DFT results

| Formula | Space group | System | Functional | Formation energy [eV/atom] |
|---|---|---|---|---|
| ZnAl2TaS6 | P21/c | - | r²SCAN+rVV10 | -1.16 |
| trigonal MgGd₂O₄ | P3̄m1, No. 164 | - | r2SCAN meta-GGA | -3.45 |
| monoclinic MgGa₂GeMo₂O₁₀ | P2/c, No. 13 | - | r2SCAN meta-GGA | -2.02 |
| tetragonal Y₂Ba₃P₄ | I4/mmm, No. 139 | - | r2SCAN meta-GGA | -1.32 |
| orthorhombic TiBa₂SiP₄ | Fddd, No. 70 | - | r2SCAN meta-GGA | -1.01 |
| triclinic Mo₂BaO₇ | P1̄, No. 2 | - | r2SCAN meta-GGA | -2.48 |
| SrSc2O2 | Pmmn | - | r2SCAN meta-GGA | -2.49 |
| WC-type RuB | - | ISPIN = 1 | r2SCAN meta-GGA | -0.36 |
| orthorhombic Ir₆Ge | Pmc2₁, No. 26 | - | r2SCAN meta-GGA | -0.05 |
| monoclinic MnCu₃NaTeO₆ | C2, No. 5 | - | r²SCAN+U | -1.27 |
| orthorhombic MnHfP | Pnma, No. 62 | - | r2SCAN meta-GGA | -1.04 |
| tetragonal Fe₄HfP₂ | P4₂/mnm, No. 136 | - | r2SCAN meta-GGA | -0.57 |
| orthorhombic Sc₃O₄ | Pnma, No. 62 | - | r2SCAN meta-GGA | -3.62 |
| monoclinic Nb₄Si₃ | C2/c, No. 15 | - | r2SCAN meta-GGA | -0.51 |
| Ta2RhZn | C2/m | - | r2SCAN meta-GGA | -0.29 |
| monoclinic FeMnSe₂I | P2₁/m, No. 11 | - | r²SCAN+rVV10 | -0.55 |
| trigonal HgSeS₃ | P3₁, No. 144 | - | r2SCAN meta-GGA | -0.03 |
| orthorhombic Mo₅N₄ | Pmm2, No. 25 | - | r2SCAN meta-GGA | -0.44 |
| orthorhombic Ge₃S₅ | Pcca, No. 54 | - | r²SCAN+rVV10 | -0.28 |
| Ba3SrCu2Se4 | P1 | - | r2SCAN meta-GGA | -1.84 |
| monoclinic Al₃Cu₅F₂₄ | C2/m, No. 12 | - | r²SCAN+U | -2.41 |
| AcBiThO6 | Imm2 | - | r2SCAN meta-GGA | -2.64 |
| triclinic NiY₂SiO₆ | P1̄, No. 2 | - | r²SCAN+U | -3.16 |
| tetragonal PdCoGe | P4/nmm, No. 129 | - | r2SCAN meta-GGA | -0.22 |
| cubic V₂LaNaO₆ | Fm3̄m, No. 225 | - | r2SCAN meta-GGA | -2.90 |
| orthorhombic NbInF₈ | Cmmm, No. 65 | - | r²SCAN+rVV10 | -3.06 |
| rhombohedral Ta₂ZnN₄ | R3̄, No. 148 | - | r2SCAN meta-GGA | -0.93 |
| monoclinic SnPdCa₂O₆ | P2₁/m, No. 11 | - | r2SCAN meta-GGA | -2.04 |
| FeAlTiTe4 | P3m1 | - | r2SCAN meta-GGA | -0.44 |
| tetragonal SnTa | I4₁/amd, No. 141 | - | r2SCAN meta-GGA | 0.27 |
| monoclinic GaSc₂O₄ | P2₁/c, No. 14 | - | r2SCAN meta-GGA | -3.18 |
| trigonal TiHf₂C₃ | P3̄m1, No. 164 | - | r2SCAN meta-GGA | -1.01 |